Calculated properties

Q: What does r2SCAN+rVV10 and r2SCAN give for IO₂F (P2₁2₁2₁)?
A: The highest longitudinal piezoelectric constant e is 0.97 C/m², the effective d33 along the optimum direction is 18.1 pC/N, the maximum shear piezoelectric charge constant is 35.5 pC/N, the magnitude of dh is 0.0 pC/N, the maximum g33 over all directions is 142 mV m/N and the max. coupling kt² is 12.9 %.

Q: What does r²SCAN give for LaPdSbO₆ (P312) (at a temperature of 300 K)?
A: The lattice contribution to the thermal conductivity parallel to a is 9.9 W m⁻¹ K⁻¹, the κL along b is 9.9 W m⁻¹ K⁻¹ and the κ_lat (c axis) is 7.2 W m⁻¹ K⁻¹.